TiMnN in I-4m2 by MACE-MPA-0 (machine-learned potential) -> Hill-averaged shear modulus GH 81.22 GPa, Hill Young's modulus EH 189.4 GPa, elastic tensor component C11 279.5 GPa, elastic tensor component C12 82.79 GPa, elastic tensor component C13 43.64 GPa, elastic tensor component C33 90.80 GPa
rhombohedral ordered Mg₀.₄Cd₀.₄Hg₀.₂S in #160 by GGA-PBE -> theoretical lowest direct band-gap energy E_dir 0.978 eV
ScInGaN3 in Imm2, -1.2% biaxial strain in the (001) plane by GGA-PBEsol -> maximum first-shell bond length around gallium 1.983 Å, strain along the (001) plane normal 1.546 %
monoclinic ordered Zr₀.₂₅Ti₀.₇₅Si₀.₅Ge₀.₅ in #6 by r²SCAN -> density of states within about 0.2 eV of the Fermi energy 0.289 states/eV per atom
MoTe2, sheet by GGA-PBEsol -> lowest q = 0 optical phonon frequency ν_opt (minus sign if imaginary) 117.8 1/cm
hexagonal InGaSe₃ in #194 by GGA-PBE -> formation energy per atom -0.38 eV per atom
trigonal Ta₂CrV₂N₅ in #156, under uniaxial strain of +1% in the [0001] direction by GGA-PBEsol -> unit-cell parameter a 2.809 Å, unit-cell parameter c 13.65 Å, ρ 10.43 g/cm^3, mean nearest-neighbour (NN) spacing 2.094 Å, shortest N nearest-neighbour distance 2.052 Å, maximum first-shell bond length around nitrogen 2.196 Å
tetragonal Sr₂HfPbO₆ in #123 by r²SCAN -> formation energy per atom -2.72 eV per atom